DFT results

Within WC, Hf2Pd2LiAg (space group Amm2) is found to have an atomic volume of 16.9 A^3/atom.